ScTaN2F2 (P-4m2, tetragonal), cell parameters taken from YTaN2F2 by DFT (PBE) → calculated band gap Eg 2.3 eV